Calculated properties

Task: estimate the rMS-RPBEl result for the BrIPb (100) surface (Pnma, No. 62) (8.7 Å slab) (remark: doubtful: it includes the strain energy of another functional's geometry).
Answer: surface energy σ -0.02 J m⁻²

Task: estimate the hybrid DFT (HSE06) result for the BaCoLa₂ (112̄0) surface (R3m, No. 160) (4.1 Å slab) (remark: doubtful: it includes the strain energy of another functional's geometry).
Answer: surface energy σ 0.42 J m⁻²

Task: estimate the r2SCAN+D3(BJ) result for the AlCaMgPt₂ (100) surface (I4̄m2, No. 119) (8.2 Å slab) (remark: doubtful: it includes the strain energy of another functional's geometry).
Answer: surface energy σ 1.38 J m⁻²

Task: estimate the hybrid DFT (HSE06) result for the potassium nitrite (010) surface (P2₁/c, No. 14) (14.3 Å slab).
Answer: surface energy σ 0.20 J m⁻²